compound; system; functional; remark; ²⁷Al isotropic hyperfine coupling constant [MHz]; ²⁷Al anisotropic hyperfine constant b (A∥ = a + 2b) [MHz]
sapphire (Al₂O₃); complex of a substitutional F impurity at the O site and an interstitial H atom, charge -1, spin 1/2, about C1 symmetry, nucleus: Al with 1 F at 1.82 Å and 5 O at 1.91 to 2.06 Å, 2.66 Å from the atom with the most spin; PBEsol on HSE06 geometries; "this charge is never the stable one; the isotropic part lacks core polarization"; 424; 13.3
AlN; substitutional As impurity at the N site, charge +1, spin 1/2, about C3v symmetry, nucleus: Al with 4 N at 1.86 to 1.93 Å, 4.77 Å from the atom with the most spin, mean of 3 alike; HSE; the isotropic part lacks core polarization; 5.17; 1.44